Simulation summary

tetragonal Hf2Sn [I4/mmm, no. 139], under biaxial strain of -1.5% in the (001) plane
functional: r2SCAN+SOC
remark: doubtful: the average over energy may be far from the value at the Fermi level itself, and can even change the other way
D(E) averaged from about 0.2 eV below to about 0.2 eV above EF: 0.517 states/eV per atom

cubic Ni7Ag [Fm-3m, no. 225]
functional: r2SCAN+rVV10
D(E) averaged from about 0.2 eV below to about 0.2 eV above EF: 1.164 states/eV per atom
spin polarization near EF: -78.51 %
maximum site-projected spin moment: 0.820 Bohr magnetons

GaN4 [C2/m]
functional: DFT (r2SCAN)
D(E) averaged from about 0.2 eV below to about 0.2 eV above EF: 0.294 states/eV per atom

PtTa2Te6 [C2/m], at 2 GPa
functional: OFR2
D(E) averaged from about 0.2 eV below to about 0.2 eV above EF: 0.420 states/eV per atom

monoclinic Sc2Fe2CoAl [C2/m, no. 12], (100)-plane biaxial strain: +2%, cell clamped out of plane
functional: DFT (PBEsol)
D(E) averaged from about 0.2 eV below to about 0.2 eV above EF: 0.824 states/eV per atom
spin polarization near EF: -14.02 %
maximum site-projected spin moment: 1.718 Bohr magnetons
elastic strain energy: 9.716 meV per atom
average in-plane stress (σxx + σyy)/2 (tensile > 0): 5.360 GPa

orthorhombic LiO2 [Pnnm, no. 58]
functional: hybrid DFT (HSE06)
D(E) averaged from about 0.2 eV below to about 0.2 eV above EF: 0.121 states/eV per atom

Cu3SbSe4 [I-42m]
functional: DFT (PBEsol)
D(E) averaged from about 0.2 eV below to about 0.2 eV above EF: 0.321 states/eV per atom

hexagonal UPt2Sn [P63/mmc, no. 194], under biaxial strain of +1.6% in the (0001) plane
functional: BEEF-vdW
D(E) averaged from about 0.2 eV below to about 0.2 eV above EF: 1.269 states/eV per atom
spin polarization near EF: 39.46 %
maximum site-projected spin moment: 2.160 Bohr magnetons

Sr2Pt4SnGeSi2 [P-4m2]
functional: TPSS
D(E) averaged from about 0.2 eV below to about 0.2 eV above EF: 0.434 states/eV per atom

trigonal HfTaSnTe6 [P3m1, no. 156]
functional: r2SCAN+D3(BJ)
D(E) averaged from about 0.2 eV below to about 0.2 eV above EF: 0.419 states/eV per atom

tetragonal Co3Ag3Sn2 [P-4m2, no. 115]
functional: hybrid DFT (HSE06)
D(E) averaged from about 0.2 eV below to about 0.2 eV above EF: 0.211 states/eV per atom
spin polarization near EF: 3.84 %
maximum site-projected spin moment: 1.948 Bohr magnetons

trigonal Ti2VS2Se4 [P3m1, no. 156], at the lattice parameters of Nb2VS2Se4
functional: rev-vdW-DF2
D(E) averaged from about 0.2 eV below to about 0.2 eV above EF: 0.392 states/eV per atom
spin polarization near EF: -38.34 %
maximum site-projected spin moment: 0.730 Bohr magnetons

Mo2VSi2 [P4/mbm]
functional: revTPSS
D(E) averaged from about 0.2 eV below to about 0.2 eV above EF: 0.812 states/eV per atom

orthorhombic YSi2 [Cmcm, no. 63]
functional: hybrid DFT (HSE06)
D(E) averaged from about 0.2 eV below to about 0.2 eV above EF: 0.338 states/eV per atom

monoclinic AgSn2InTe4 [P2/m, no. 10], (100)-plane biaxial strain: +3%, cell clamped out of plane
functional: DFT (PBEsol)
D(E) averaged from about 0.2 eV below to about 0.2 eV above EF: 0.400 states/eV per atom
elastic strain energy: 16.70 meV per atom
average in-plane stress (σxx + σyy)/2 (tensile > 0): 3.115 GPa

tetragonal Pd5Au [P4/mmm, no. 123]
functional: vdW-DF-cx
D(E) averaged from about 0.2 eV below to about 0.2 eV above EF: 1.717 states/eV per atom

orthorhombic PdFe5B2 [Immm, no. 71]
functional: HISS
remark: doubtful: it relaxed to a cell whose proportions differ from the given one's by over 8%
D(E) averaged from about 0.2 eV below to about 0.2 eV above EF: 0.257 states/eV per atom
spin polarization near EF: -25.38 %
maximum site-projected spin moment: 3.151 Bohr magnetons

LaZnAl [P63mc]
functional: hybrid DFT (HSE06)
remark: doubtful: the average over energy may be far from the value at the Fermi level itself, and can even change the other way
D(E) averaged from about 0.2 eV below to about 0.2 eV above EF: 0.110 states/eV per atom

orthorhombic ordered LaScHf0.5Zr0.5Pt2 [C222, no. 21]
functional: AM05
D(E) averaged from about 0.2 eV below to about 0.2 eV above EF: 0.839 states/eV per atom

tetragonal MoCoNi2 [P4/mmm, no. 123]
functional: DFT (PBEsol)
D(E) averaged from about 0.2 eV below to about 0.2 eV above EF: 1.484 states/eV per atom
Fermi velocity averaged over the Fermi surface: 2.072 10⁵ m/s

L21 NbNi2Sn
functional: DFT (LDA)
D(E) averaged from about 0.2 eV below to about 0.2 eV above EF: 0.576 states/eV per atom
Fermi velocity averaged over the Fermi surface: 4.065 10⁵ m/s
Hill shear modulus: 43.85 GPa
isotropic Young's modulus in the Voigt–Reuss–Hill (VRH) scheme: 122.9 GPa
elastic stiffness coefficient c11: 227.3 GPa
elastic stiffness coefficient c12: 195.8 GPa

orthorhombic Co2NiAgAl4 [Pmm2, no. 25], at the lattice parameters of Co2NiCuAl4
functional: HISS
D(E) averaged from about 0.2 eV below to about 0.2 eV above EF: 0.147 states/eV per atom

tetragonal InBi [P4/nmm, no. 129], under biaxial strain of -1.2% in the (100) plane
functional: DFT (r2SCAN)
remark: doubtful
D(E) averaged from about 0.2 eV below to about 0.2 eV above EF: 0.236 states/eV per atom
Fermi velocity averaged over the Fermi surface: 6.188 10⁵ m/s
elastic strain energy: 0.764 meV per atom

trigonal AuCuIn2Sb4 [P3m1, no. 156]
functional: DFT (PBEsol)
remark: doubtful
D(E) averaged from about 0.2 eV below to about 0.2 eV above EF: 0.446 states/eV per atom